First-principles data

compound; space group; functional; remark; relative energy vs. the P-6m2 ordering with 8% heteroatomic pairs [meV atom⁻¹]
TiWN2; P3m1; LDA; doubtful: it includes the strain energy of another functional's geometry; -98.33